First-principles data

a test of r2SCAN+U's magnetic order (no splitting calculated) predicts that MnF2 [Fd-3m] has a HSE06-calculated average altermagnetic (AM) splitting of opposite-spin bands of 0.000 eV.
a study of an altermagnet's splitting in HSE06 (with r2SCAN+U's k-mesh correction) gives NaCoMoO4(OH) [Cc] a HSE06-calculated average altermagnetic (AM) splitting of opposite-spin bands of 0.028 eV.
a test of r2SCAN's magnetic order (no splitting calculated) predicts that Ba2VH6 [Fm-3m] has a HSE06-calculated average altermagnetic (AM) splitting of opposite-spin bands of 0.000 eV.
a study of an altermagnet's splitting in HSE06 (with r2SCAN+U's k-mesh correction) gives perovskite MnTiO3 (remark: from a coarse k-mesh) a HSE06-calculated average altermagnetic (AM) splitting of opposite-spin bands of 0.033 eV.
a study of an altermagnet's splitting in HSE06 (with r2SCAN+U's k-mesh correction) predicts that Co2(AsO4)Cl [I41/amd] has a HSE06-calculated average altermagnetic (AM) splitting of opposite-spin bands of 0.062 eV.
a test of r2SCAN's magnetic order (no splitting calculated) predicts that CuMnGaO4 [C2/c] has a HSE06-calculated average altermagnetic (AM) splitting of opposite-spin bands of 0.000 eV.
a test of r2SCAN+U's magnetic order (no splitting calculated) predicts that Ba2CoUO6 [Fm-3m] has a HSE06-calculated average altermagnetic (AM) splitting of opposite-spin bands of 0.000 eV.
a test of r2SCAN+rVV10's magnetic order (no splitting calculated) predicts that Tl2CuMnFeS4 [P4222] has a HSE06-calculated average altermagnetic (AM) splitting of opposite-spin bands of 0.000 eV.